At the HSE06 level, a near-interface Si vacancy in SiO2/Si0.75Ge0.25(001) with the Si0.75Ge0.25 strained to match Si (8.9 Å into the Si0.75Ge0.25 from interface 2, at a site bonded to 1 Ge + 3 Si) (remark: one site in one model; this method missed its lab check) shows a Fermi contact coupling of 73Ge at the atom carrying the most spin, charge state -1 of -132.9 MHz.